We ran DFT-r2SCAN on a Zn atom (bonded to 4 O; 2.71 Å from the defect) at an O vacancy holding one H (charge -1; as H on metal; the missing O was bonded to 3 In; nearest metals In at 1.6 Å, In at 1.9 Å, In at 2.1 Å, Zn at 3.0 Å and Zn at 3.3 Å) in InGaZnO4 in a low-density amorphous state at 4.75 g/cm³ (remark: not checked against measurements; a learned potential made the glass; it may ionize in a larger cell; metals trap two of the electrons, and in HSE06 such forms are almost never as stable as charge +1; without the cell's charged background, about 0.2 eV higher per unit of positive charge; with the core hole its sign may differ) and found that its initial-state zinc 1s core-electron binding energy minus its mean value in the film without defects is -0.29 eV and its Zn 1s binding energy shift without final-state effects, relative to the same atom in the absence of the defect is -0.67 eV.